DFT results

formula & space group & functional & result \\
\hline
C20H40N4P2 & P-1 & r2SCAN+rVV10 & elastic constant (C11) 16.0 GPa; elastic constant (C12) 5.2 GPa; elastic constant (C13) 6.9 GPa; elastic constant (C22) 28.1 GPa; elastic constant (C23) 5.1 GPa; elastic constant (C33) 22.8 GPa \\
cubic CaAcZnGa & F$\bar{4}$3m & r2SCAN & colour CIELAB (L*) 84; colour CIELAB (a*) -1; colour CIELAB (b*) -5; colour CIELAB (C*) 5 \\
triclinic Ca$_{2}$C$_{2}$I & P$\bar{1}$ & r2SCAN & interband ε2 (3 eV) 2.0; interband ε2 (5 eV) 1.7 \\
trigonal Rb$_{2}$Zr(AsO$_{4}$)$_{2}$ & P$\bar{3}$ & r2SCAN & electron mass (in the ab plane) 0.86 m_e; electron mass (along c) 1.7 m_e \\